DFT results

[DD-PBE0 on HSE06 geometries] monoclinic HfO2 in P2_1/c, no. 14, Hf-site Ir, charge +2, spin 3/2, about C1 symmetry, nucleus: Hf with 7 O at 2.03 to 2.23 Å, 3.21 Å from the atom with the most spin (remark: the ground state is unsure): net unpaired spin inside the atomic Voronoi polyhedron = 0.000 electrons
[r²SCAN on HSE06 geometries] cubic Y2O3, Y-site Ni, charge 0, spin 1/2, on the Y site with 6 O at a mean 2.28 Å, about Ci symmetry, nucleus: Y with 6 O at 2.20 to 2.35 Å, 4.0 Å from the atom with the most spin, mean of 2 alike (remark: hardly checked against measurements for such a metal; the isotropic part lacks core polarization): A_iso(⁸⁹Y) = -1.26 MHz, A_dip(⁸⁹Y) (A∥ = A_iso + 2A_dip) = -0.37 MHz
[HSE06] alpha-quartz SiO2 in P3_221, no. 154, Si-site As complexed with Si-site Ga, charge -1, spin 1/2, about C1 symmetry, nucleus: Ga with 4 O at 1.80 to 1.82 Å, part of the defect, 3.25 Å from the atom with the most spin (remark: this charge is never the stable one; the isotropic part lacks core polarization): Fermi contact term for ⁶⁹Ga = 62.3 MHz, ⁶⁹Ga anisotropic hyperfine parameter b (A∥ = a + 2b) = 3.38 MHz
[r²SCAN+rVV10] isolated W adatom on strained Cu(100) (in-plane ε_xx = ε_yy = −3%) (remark: the adatom is metastable, as it's lower once it enters or rearranges the surface; functionals disagree on its spin): energy change when the adatom swaps with a surface atom = -1.336 eV
[HSE06 on r²SCAN geometries] amorphous In-Zn oxide (In:Zn = 1:3), O atom (bonded to 2 In and 3 Zn; 3.71 Å from the defect) at an O vacancy (charge +2; the missing O was bonded to 1 In and 3 Zn; nearest metals Zn at 2.2 Å, Zn at 2.4 Å, Zn at 2.4 Å, In at 2.6 Å and Zn at 3.1 Å) (remark: such values missed their lab check; a learned potential made the glass): ¹⁷O quadrupole coupling C_Q (eQV_zz/h) = -1.34 MHz
[rev-vdW-DF2//r²SCAN+rVV10] H-terminated Si(110) (one H per surface Si atom), etch step (*Si)(*SiH)2Si(OCH3) + HCl(g) → (*Si)(*SiH)SiCl(OCH3) + *SiH2 (HCl breaking the Si-Si chain bond), 1.25 nm² cell (remark: not checked against measurements): energy change on adsorption of the intact reactant (negative if bound) = -0.23 eV, energy of reaction (infinitely separated reactants to product) = 0.27 eV
[harmonic transition-state theory on RPBE//rev-vdW-DF2] SiH2I2* → SiH2I* + I* on the Si-terminated CoSi2(111) surface with 6.3 CH2CHCH2/nm² preadsorbed, 1.12 nm² cell (remark: the surface itself rearranges; the search may have missed a lower arrangement of the layer; a lower path may have been missed; no saddle, and the path may rise further): log10 γ (reaction probability per gas-phase collision with the surface, no blocking by the layer, 300 °C) = -30.6
[r²SCAN+rVV10//rev-vdW-DF2] reaction IrO(MeCp)* → Ir(MeCp)* + O* on Ir(100) (remark: the same calculation in rev-vdW-DF2 missed its lab check; an adsorbate's ring lies on the surface, and has nearly left its metal): activation barrier relative to the adsorbed reactant = 0.56 eV
[DD-PBE0 on HSE06 geometries] wurtzite GaN in P63mc, B on Ga's site next to Mg on Ga's site, charge 0, spin 1/2, about C1 symmetry, nucleus: Mg with 4 N at 2.03 to 2.13 Å, part of the defect, 3.81 Å from the atom with the most spin (remark: the isotropic part lacks core polarization): isotropic hyperfine constant a(²⁵Mg) = 0.01 MHz, anisotropic ²⁵Mg hyperfine coupling constant b (A∥ = a + 2b) = -0.07 MHz
[harmonic transition-state theory on optB88-vdW//rev-vdW-DF2] CO2* ⟶ CO* + O* on the Si-terminated ZrSi2(021) surface (c < a < b) (remark: the same calculation in rev-vdW-DF2 missed its lab check on barriers): log10 of the forward rate coefficient in s⁻¹ at 200 °C = 9.8, log10 of the forward rate coefficient in s⁻¹ at 300 °C = 10.4, log10 of the forward rate coefficient in s⁻¹ at 400 °C = 10.8, common logarithm of the rate constant of the back reaction in s⁻¹ per site, at 300 °C and unit coverages = -1.4, base-10 logarithm of the reactive sticking coefficient at 300 °C = -0.1
[PBE0-D3(BJ)/SMD//B3LYP-D4] aqueous oxidation of the Si-As bond of SiF3-AsH2 (a cluster model of arsenic-doped silicon) by peracetic acid, 3 further explicit waters, etchant at 1 mol/L, multistep oxidation (remark: this method missed its lab check): G_rel of the reactant complex (RC) at 25 °C, with the infinitely separated reactants set to zero = 36.5 kJ mol⁻¹, Gibbs free energy of the first transition state (Si-O bond formation and H transfer) relative to the separated reactants at 25 °C = 40.9 kJ mol⁻¹, relative Gibbs energy of the intermediate adduct (25 °C, separated reactants taken as zero) = 24.5 kJ mol⁻¹, Gibbs free energy of TS2 (As–O bond formation, Si–As and O–O bond cleavage, H transfer) relative to the separated reactants at 25 °C = 50.7 kJ mol⁻¹, product-complex free energy at 25 °C, referenced to the free reactants = -358.2 kJ mol⁻¹
[RPBE//r²SCAN+rVV10] Ge(001)-(2×1) with all other surface sites capped by Cl, reaction I* + H* → HI(g) (recombinative desorption) at the two atoms of one dimer (Ge-I and Ge-H), 2.56 nm² cell (remark: not checked against measurements): energy of reaction to the separated products = 1.36 eV
[HSE06 on r²SCAN geometries] amorphous multicomponent oxide with In, Ga and Zn cations in a mole ratio of 3:2:1, In atom (neighbours O at 2.07, 2.11, 2.21, 2.21 and 2.29 Å; nearest metal Zn at 3.32 Å; 5.21 Å from the defect) at an O vacancy holding one H (charge 0; as H on metal; the missing O was bonded to 2 In, 1 Ga and 1 Zn; nearest metals Zn at 1.9 Å, Ga at 2.0 Å, In at 2.5 Å, In at 3.0 Å and In at 3.6 Å) (remark: a learned potential made the glass; it may ionize in a larger cell; this form is never the stable one in HSE06): local s spin magnetization inside the PAW sphere = 0.018 electrons, p spin population ρ_p inside the atom's PAW sphere = 0.006 electrons, spin-up minus spin-down d occupation in the atom's PAW sphere = 0.001 electrons
[DD-r²SCAN] β-Ga2O3 in C2/m, Ca on Ga's site next to Ge on Ga's site, in its lowest form at each charge (remark: not checked against measurements): E(+/0) - E_VBM = 1.26 eV, pressure coefficient of ε(+1/0) − E_V = -6 meV/GPa, pressure coefficient of E_C − ε(+1/0) = 51 meV/GPa
[HSE06] α-quartz GeO2 in P3_121, no. 152, interstitial Fe (Fe(i)) diffusion, path: the lowest for long-range travel along one line, charge +2 (remark: a rival form or path lies close; the supercell may bias an open shell's anisotropy; not checked against measurements): lowest principal value of the elastic dipole difference, saddle point minus orientation-averaged ground state (positive = expansive) = -1.0 eV, second-largest eigenvalue of the migration dipole tensor P_sad − ⟨P_gs⟩, ground state averaged over its orientations, positive sign for dilation = 0.1 eV, maximum eigenvalue of the elastic dipole difference P_saddle − ⟨P_gs⟩, with ⟨ ⟩ the average over orientations (positive = expansive) = 5.2 eV
[PBEsol on HSE06 geometries] GaAs, Ga-site vanadium, charge -1, spin 3/2, about C3v symmetry, nucleus: As with 3 Ga at 2.42 Å and 1 V at 2.50 Å, 2.5 Å from the atom with the most spin: C_Q(⁷⁵As) = -103 MHz, net unpaired spin inside the atomic Voronoi polyhedron = -0.002 electrons
[r²SCAN ΔSCF] amorphous In2O3, metal with a share of the trapped electrons at an O vacancy (charge 0) (remark: not checked against measurements; a learned potential made the glass; most sites may ionize in a larger cell; some sites aren't minima in HSE06; some sites include a lasting rearrangement of the glass): average In 3d chemical shift for indium bonded to 5 O (11 sites, relative to the mean indium binding energy in the defect-free film) = -0.26 eV
[r²SCAN+rVV10] Si(001)-(2×1)-Br surface, neutral N atom on Si's site, 2.36 nm² cell (remark: this method missed its lab check; includes a rearrangement of the surface): E(layer 3, between dimer rows) − E(layer 9) = 0.19 eV, E(layer 3, under a dimer row) − E(layer 9) = -0.46 eV, energy change on moving the atom from the ninth to the fourth layer, between dimer rows = 0.18 eV, segregation energy to the 4th atomic layer from the 9th, under a dimer row (negative = energetically favored) = -0.30 eV, E(layer 6) − E(layer 9) = 0.01 eV
[HSE06 on r²SCAN geometries] non-crystalline Ga-Zn oxide of metal composition Ga:Zn = 1:5, O atom (bonded to 4 Zn; 3.57 Å from the defect) at an O vacancy (charge 0; the missing O was bonded to 5 Zn; nearest metals Zn at 1.9 Å, Zn at 2.0 Å, Zn at 2.1 Å, Zn at 2.4 Å and Zn at 2.6 Å) (remark: such values missed their lab check; a learned potential made the glass): ¹⁷O quadrupole coupling C_Q (eQV_zz/h) = 3.08 MHz
[r²SCAN+rVV10//rev-vdW-DF2] breakdown of CHCCCHCHC* into CCHCHC* and CHC* on an Rh(211) surface carrying a preadsorbed O layer of 5.6 atoms per nm², 1.07 nm² cell (remark: not checked against measurements; the layer rearranges into a higher form than its reference, and a lower one may exist; the search may have missed a lower arrangement of the layer; the slab's lower magnetic state isn't used): reaction energy for separately adsorbed reactants and products = -0.55 eV
[DD-PBE0 on HSE06 geometries] InGaZnO4 in P2/m, no. 10, Zn-site Li complexed with In-site W, Ga and Zn ordered in rows, charge +1, spin 1/2, on the In site with 6 O at a mean 2.19 Å, about C1 symmetry, nucleus: Zn with 4 O at 1.94 to 2.06 Å, 3.51 Å from the atom with the most spin (remark: sensitive to the k-mesh): eQV_zz/h (⁶⁷Zn) = 11.2 MHz, net unpaired spin inside the atomic Voronoi polyhedron = 0.002 electrons
[HSE06] N vacancy with added H near the Al2SiO5/GaN(0001) interface, 1.5 Å into the GaN from interface 1, the Ga face, (0001), of GaN against Al2SiO5 (remark: one site in one model; the passivant doesn't stay bonded at the defect): net spin moment of the cell at charge 0 = 0.00 Bohr magnetons, H–N bond length, the shortest bond of the H atom, in charge state 0 = 1.018 angstrom, intrinsic atomic orbital (IAO) partial charge of H in charge state 0 = 0.28 e
[r²SCAN+rVV10//rev-vdW-DF2] reaction Ru(tmm)(CO)3* → Ru(CH2C(CH)CH2)(CO)3* + H* on Al-terminated RuAl(100) precovered with 5.0 C2H5 per nm², 1.61 nm² cell, tmm: trimethylenemethane (remark: the same calculation in rev-vdW-DF2 missed its lab check on clean surfaces' barriers; it binds differently on the clean surface): transition-state energy relative to that on the clean surface, both referenced to the gas phase = 2.27 eV
[rev-vdW-DF2] reaction Ru(acac)3* → Ru(acac)2* + acac* on Ru(10-15) precovered with 5.9 NH per nm², 1.69 nm² cell, acac: acetylacetonate (remark: the layer rearranges into a higher form than its reference, and a lower one may exist; the search may have missed a lower arrangement of the layer): d(Ru–O) at the transition state for the bond being cleaved = 2.77 angstrom, absolute value of the transition-state imaginary frequency, frozen slab = 64 cm-1, q_Bader(ads) at the TS = -1.62 e, ZPE correction to the forward barrier = -0.03 eV
[HSE06 on r²SCAN geometries] non-crystalline Ga-Zn oxide of metal composition Ga:Zn = 2:1, O atom (bonded to 2 Ga and 1 Zn; 3.49 Å from the defect) at an O vacancy (charge +2; the missing O was bonded to 3 Ga; nearest metals Ga at 2.7 Å, Ga at 2.7 Å, Ga at 3.3 Å, Zn at 3.3 Å and Ga at 3.3 Å) (remark: such values missed their lab check; a learned potential made the glass; the sign means little, as η is near 1): ¹⁷O quadrupole coupling C_Q (eQV_zz/h) = -5.23 MHz
[rev-vdW-DF2] hydroxylated wurtzite ZnO(0001), with 5.6 bridging OH per nm², ordered monolayer of the aminosilane C14H16F17NSi (O-H* + R-SiMe2(NMe2) → O-SiMe2R* + HNMe2, R = 1H,1H,2H,2H-perfluorodecyl), 2.22 molecules per nm², 2 per cell (remark: the polar slab has an unscreened field): count of tail torsion angles in the gauche state = 0 per cell, avg. no. of bonds to substrate = 1 per molecule, mean bonding distance between silicon in the molecule and oxygen in the surface = 1.65 angstrom
[HSE06] monoclinic As2Te3, Ni at an interstitial site (remark: a lower state may be missing; unreliable, as a larger cell changes the relaxation energy greatly; this method missed its lab check on levels): Franck-Condon shift d_FC for capture of an electron by a center of charge +1 = 0.20 eV
[LAK on r²SCAN geometries] amorphous multicomponent oxide with In, Ga and Zn cations in a mole ratio of 1:2:1, Ga atom (bonded to 5 O at 1.82 to 2.01 Å), defect-free, quenched sample 8 (remark: such values missed their lab check; a learned potential made the glass): ⁷¹Ga quadrupole coupling C_Q (eQV_zz/h) = -18.7 MHz
[LDA] SnSiSSe in SnS-type monolayer form, Si and S up, Sn and Se down, in a form with no polar shift, on the polar form's lattice (remark: not checked against measurements; the gap closes away from the polar form, so it's sensitive to the k-mesh): relative energy (polar phase set to zero) = 532.84 meV per 4-atom cell
[r²SCAN ΔSCF on HSE06 geometries] SiO2 on Si0.75Ge0.25(001) strained to Si, Si atom (bonded to 3 O at 1.63 to 1.65 Å and 1 Si at 2.52 Å; 1.3 Å from the defect's centre; 4.7 Å into the amorphous SiO2 from the interface) at an O vacancy (charge 0; 5.6 Å into the amorphous SiO2 from the interface) in a stack (remark: atoms' shifts narrowly missed their lab check; one small model of the interface; the alloy is an ordered stand-in; the frozen core made Si's shifts 12% too large in test molecules; includes this model's interface dipole): E_B(Si 2p) − ⟨E_B⟩(Si 2p inside defect-free Si0.75Ge0.25) = 3.60 eV
[r²SCAN-D4/SMD//B3LYP-D4] reaction of the F⁻ anion with Sc(OH)2(H2O)–OSc(OH)2(H2O) (model compound for Sc2O3) that cleaves the Sc–O linkage in water, 3 further explicit waters, etchant at 1 mol/L, a path on which the metal first binds the new group (remark: this method missed its lab check; the metal has fewer neighbors than in many solids, so may react far more easily than its film; the metal may hold too few waters; ωB97M-V's barriers on metals are below measured ones; forms with a further bridge, which can be much lower, were left out): Gibbs free energy of activation ΔG‡ at 25 °C for the greatest climb from the reactants or any previously reached minimum = 26.4 kJ mol⁻¹, log10 of the Eyring rate constant per bond (s⁻¹) at 25 °C and 1 M etchant = 8.2
[PBEsol on r²SCAN geometries] PtAl2 in Fm-3m, no. 225, vacancy-mediated migration of Ir, on Al's site, paired with a vacancy of Al (remark: not checked against measurements; activation energies built on it missed their lab check): migration energy for three-dimensional diffusion = 2.18 eV, peak energy of the highest impurity–vacancy exchange step, measured from the most strongly bound impurity–vacancy pair = 2.18 eV